Computed values

Y2PaPO4 (space group R-3m) (element: O, temperature: 1200, vacancies: 2) was studied in PET-MAD corrected by r2SCAN, by classical dynamics, where its log₁₀ σ_O (ionic, 1200 K, 2% of O sites vacant, value or upper limit) equals -0.96 log₁₀ of S/cm and its O diffusion activation energy E_a (2% of O sites vacant, MD with a DFT-corrected MLIP) equals 0.43 eV.

Within PET-OMat corrected by r2SCAN, by classical dynamics, Sm2PaPO4 (space group R-3m) (element: O, temperature: 1200, vacancies: 2) is found to have a log₁₀ σ_O (ionic, 1200 K, 2% of O sites vacant, value or upper limit) of -0.72 log₁₀ of S/cm and an O diffusion activation energy E_a (2% of O sites vacant, MD with a DFT-corrected MLIP) of 0.39 eV.